DFT results

Calculations on AlBN2 (Pmc21) (under an applied pressure of 4 GPa) with r2SCAN meta-GGA yield a theoretical band gap of 4.76 eV.

With DFT (PBEsol), we obtain for In3ZnCa2 (Cm) a longitudinal sound velocity v_l (polycrystalline) of 3.894 km s⁻¹, a shear sound speed (polycrystalline) of 2.239 km s⁻¹ and a Debye temperature (elastic) of 254.4 K.

With HSE06 hybrid DFT, we obtain for Ga2ZnRu2Mg (P-3m1) an electronic DOS in a window of about ±0.2 eV centered on the Fermi energy of 0.336 states/eV per atom, a shear modulus (VRH average) of 44.60 GPa, an isotropic Young's modulus in the Voigt–Reuss–Hill (VRH) scheme of 121.6 GPa, a second-order elastic constant C11 of 280.5 GPa, a second-order elastic constant C12 of 122.8 GPa and a second-order elastic constant C13 of 70.57 GPa.

Calculations on ZrPt2Ag (I4/mmm) with DFT (PBEsol) yield a Debye temperature (elastic) of 313.2 K.